| crystal | system | method | remark | mean bond length of Na [Å] | shortest bond of Na [Å] | effective coordination number of Na | largest displacement of Na from its ideal site [Å] | mean bond length of Ta [Å] | shortest bond of Ta [Å] |
|---|---|---|---|---|---|---|---|---|---|
| perovskite phase of NaTaO3 | (001)-oriented film under 0% biaxial strain, Pnma phase | r2SCAN+rVV10 | not checked against measurements | 2.516 | 2.356 | 7.7 | 0.17 | 1.979 | 1.978 |